Calculated properties

Crystal	Symmetry	Case	Method	Remark	Result
GaF₃(011̄2) with one added GaF₃ unit	-	ligand transfer F* + SiCl2(CH3)2 → Cl* + SiFCl(CH3)2, which hands Cl to the added Ga atom (originally bonded to 6 F), in-plane supercell area: 2.01 nm2	r2SCAN+rVV10	not checked against measurements	adsorption energy E_ads prior to reaction, with negative values for exothermic adsorption -1.09 eV; energy of reaction from the isolated reactants to the adsorbed products, without desorption -0.37 eV; overall reaction energy for the lowest-energy surface structure found, separated reactants to separated products -0.78 eV
Ni₂Al₃	P3̄m1, no. 164	vanadium on the aluminum site, most stable of the symmetry-inequivalent sites, chemical-potential limits from the pure elements or the onset of spontaneous vacancies, other compounds neglected	optB86b-vdW on r2SCAN geometries	not checked against measurements	dissolution energy of V from bulk V (Ni-rich) 0.66 eV; dissolution energy of V from bulk V (Al-rich) 1.69 eV
amorphous mixed oxide of indium, gallium and zinc in the atomic proportions 1:3:2	-	Ga atom (with a share of the trapped electrons; neighbours O at 1.88, 1.91, 2.03 and 2.16 Å; nearest metal Ga at 2.44 Å; 1.58 Å from the defect) at an O vacancy (charge 0; the missing O was bonded to 1 In and 2 Ga; nearest metals Ga at 1.6 Å, Ga at 1.8 Å, In at 2.5 Å, Ga at 3.0 Å and Zn at 3.2 Å)	r2SCAN ΔSCF	not checked against measurements; a learned potential made the glass	Ga 2p XPS binding energy shift vs. the mean over Ga atoms in the defect-free film -0.29 eV
initially bare Si-Co-Si-trilayer-terminated CoSi₂(111) after adsorption of 16.4 S per nm²	-	reaction S(g) → S(surface), in-plane supercell area: 1.10 nm2	rev-vdW-DF2//r2SCAN+rVV10	not checked against measurements; a rebuilt layer, which a real surface needn't reach	integral reaction energy at this coverage, averaged from zero coverage -4.06 eV